Computed values

crystal	symmetry	method	result
Au2Hf2O5	C2	r2SCAN meta-GGA	magnetic moment 0.00 μB per atom
AmCo2	I41/amd	r2SCAN meta-GGA	shear modulus 16 GPa; Young's modulus 44 GPa
BaNi3Se4	C2/m	r2SCAN meta-GGA	formation energy -0.76 eV per atom
HfN3Ta	Ibca	r2SCAN meta-GGA	formation energy -1.58 eV per atom
NaNO3	P4332	GW (G₀W₀@r2SCAN)	theoretical band gap 9.60 eV
C2F3N	R3m	HSE06+D3	magnetic moment 0.00 μB per atom
Au5S4Sb	P-1	r2SCAN+rVV10	magnetic moment 0.00 μB per atom
GaSnO2	Immm	r2SCAN+rVV10	formation energy -1.56 eV per atom
N3NbZr2	R3m	r2SCAN meta-GGA	bulk modulus 279 GPa
Li6SbH2I	Fm-3m	r2SCAN+rVV10	volume 15.0 Å³ per atom
HgMnS2	I-42d	r2SCAN meta-GGA	formation energy -0.66 eV per atom
YScS3	Pnma	r2SCAN meta-GGA	formation energy -2.30 eV per atom